Computed values

| crystal | space group | functional | result |
|---|---|---|---|
| AgMg2AlTe4 | I-42m, #121 | the study of doping limits (r2SCAN+rVV10, against HSE06's band edges) | n-type dopability limit below the conduction-band minimum (CBM) 1.08 eV; lowest Fermi level attainable by p-type doping, referenced to the VBM 0.62 eV |
| ordered Mg0.25Zn0.75Te0.25S0.75 | Pmn2_1, #31 | the study of doping limits (r2SCAN+rVV10, against HSE06's band edges) | n-type dopability limit below the conduction-band minimum (CBM) 0.64 eV; lowest Fermi level attainable by p-type doping, referenced to the VBM -0.02 eV |
| LiMg14InSeS15 | Cm, #8 | the study of doping limits (r2SCAN, against HSE06's band edges) | n-type dopability limit below the conduction-band minimum (CBM) 0.98 eV; lowest Fermi level attainable by p-type doping, referenced to the VBM 1.50 eV; doping limit (lesser of n-type and p-type) 0.98 eV |
| ordered AgGaSe0.5S1.5 | C2, #5 | the study of doping limits (r2SCAN, against HSE06's band edges) | n-type dopability limit below the conduction-band minimum (CBM) 0.53 eV; lowest Fermi level attainable by p-type doping, referenced to the VBM -0.02 eV |
| κ-Ga2O3 | - | the study of doping limits (r2SCAN, against HSE06's band edges) | n-type dopability limit below the conduction-band minimum (CBM) -0.49 eV; lowest Fermi level attainable by p-type doping, referenced to the VBM 1.64 eV; doping limit (lesser of n-type and p-type) -0.49 eV |
| CaAl2O4-II | - | the study of doping limits (r2SCAN, against HSE06's band edges) | n-type dopability limit below the conduction-band minimum (CBM) 0.07 eV; lowest Fermi level attainable by p-type doping, referenced to the VBM 1.58 eV |
| Ba3Cu2ScInO5Te2 | I4mm, #107 | the study of doping limits (r2SCAN, against HSE06's band edges) | n-type dopability limit below the conduction-band minimum (CBM) 0.61 eV |
| SiSe2 | P2_1/c, #14 | the study of doping limits (r2SCAN+rVV10, against HSE06's band edges) | n-type dopability limit below the conduction-band minimum (CBM) -0.23 eV; lowest Fermi level attainable by p-type doping, referenced to the VBM -0.57 eV |
| Y4Si2O7S3 | I4_1/amd, #141 | the study of doping limits (r2SCAN, against HSE06's band edges) | n-type dopability limit below the conduction-band minimum (CBM) 0.77 eV; lowest Fermi level attainable by p-type doping, referenced to the VBM 0.73 eV |
| Y3Cu3Sb4 | I-43d, #220 | the study of doping limits (r2SCAN, against HSE06's band edges) | n-type dopability limit below the conduction-band minimum (CBM) -0.04 eV; lowest Fermi level attainable by p-type doping, referenced to the VBM -0.61 eV |
| kesterite-type Cu2ZnGeTe4 | - | the study of doping limits (r2SCAN+rVV10, against HSE06's band edges) | n-type dopability limit below the conduction-band minimum (CBM) 0.27 eV; lowest Fermi level attainable by p-type doping, referenced to the VBM -0.14 eV |
| ordered CuAlTe0.5Se1.5 | C2, #5 | the study of doping limits (r2SCAN, against HSE06's band edges) | n-type dopability limit below the conduction-band minimum (CBM) 1.04 eV; lowest Fermi level attainable by p-type doping, referenced to the VBM 0.02 eV |
| Na4W5S20 | P1, #1 | the study of doping limits (r2SCAN+rVV10, against HSE06's band edges) | n-type dopability limit below the conduction-band minimum (CBM) 0.27 eV |
| Ru4TeSe7 | Pm | the study of doping limits (r2SCAN+rVV10, against HSE06's band edges) | n-type dopability limit below the conduction-band minimum (CBM) -0.39 eV; lowest Fermi level attainable by p-type doping, referenced to the VBM 0.09 eV |
| Hf2ZrSe6 | P-3m1 | the study of doping limits (r2SCAN+rVV10, against HSE06's band edges) | n-type dopability limit below the conduction-band minimum (CBM) -1.98 eV |
| ordered K1.5Na0.5Sn2O3 | R3, #146 | the study of doping limits (r2SCAN+rVV10, against HSE06's band edges) | n-type dopability limit below the conduction-band minimum (CBM) 0.57 eV |